Simulation summary

HF on O-precovered W(110) (half monolayer, threefold hollows, 2×1 periodicity), non-dissociative adsorption, θ = 0.88 nm⁻² | r²SCAN+rVV10 (remark: not checked against measurements) | adsorption energy (negative if bound): -0.43 eV
Cu(Me-amd) adsorbed on Cu(111), Me-amd: N,N'-dimethylacetamidinate | r²SCAN+rVV10//rev-vdW-DF2 (remark: the same calculation in rev-vdW-DF2 missed its lab check) | adsorption energy (negative if bound): -3.62 eV | formation energy (against Cu(s), CH4(g), NH3(g) and H2(g)): 4.89 eV